With TASK, we obtain for BaZnClF3 in Cmc21 an excess of the minimum direct energy gap over E_g (DFT, TASK functional) of 0.39 eV.
With r2SCAN+rVV10, we obtain for AuGaO2 in P63/mmc a formation enthalpy of -1.38 eV/atom.
With r2SCAN+rVV10, we obtain for Os₃P₃Te₂Se in P2₁/c a bulk elastic modulus of 168 GPa.
With r2SCAN+rVV10, we obtain for MoNb₂O₈ in Cmm2 a bulk elastic modulus of 170 GPa.
Calculations on WReB4 in Pmmn with DFT-r2SCAN yield a formation enthalpy of -0.41 eV/atom.
Calculations on Bi₄O₄I₃Cl(010) in Amm2 with r2SCAN+rVV10 yield a γ_surf of 0.60 J/m2.
With G0W0 from r2SCAN, we obtain for Cu₄Si in I4/m an inelastic lifetime τ of 2 eV electrons in the G0W0 approximation of 16.7 fs, a single-shot GW inelastic MFP of excited electrons at 2 eV of 14.9 nm, a single-shot GW inelastic MFP of excited electrons at 5 eV of 3.5 nm, a hot-hole lifetime at 2 eV (G0W0) of 22.0 fs and an inelastic mean free path (IMFP) of 2 eV holes from G₀W₀ of 6.2 nm.
With DFT-r2SCAN, we obtain for SnTl₂Br₆ in Fm3̄m a magnetic moment per atom of 0.00 μB/atom.
With DFT-r2SCAN, we obtain for TaTiO₄ in P2/c a mean atomic volume of 11.2 Å^3/atom.
With r2SCAN+rVV10, we obtain for Sc₂SCl₂(0001) in P3̄m1 a γ_surf of 0.12 J/m2.
With DFT-r2SCAN, we obtain for BiZnSb(001) in P4₁2₁2 a γ_surf of 0.23 J/m2.
With DFT-r2SCAN, we obtain for SnMg₆Ca₃GeSi₃(202̄3) in P6₃ (remark: may be polar) a γ_surf of 0.95 J/m2.